r2SCAN gives intermetallic Ba3NiSn4 (Pmmn) an electrons per atom (filled shells, Sn 5p) of 3.2 and a band centre from the Fermi level (filled shells, Sn 5p) of -2.35 eV.
r2SCAN predicts that intermetallic La3MgNi8 (R3m) has a nearest neighbours (Ni–Ni) of 2.48 Å, a nearest neighbours (La–Ni) of 2.86 Å and a nearest neighbours (Mg–Ni) of 2.88 Å.